Formula & Space group & Theory & Adsorption energy of whole NH3 in r2SCAN [eV] \\
\hline
(001)-oriented tetragonal CNScTi surface & P4/mmm & r2SCAN meta-GGA & -0.52 \\
(312̄)-oriented monoclinic GaTe₄Y₅ surface & C2/m & r2SCAN meta-GGA & -1.07 \\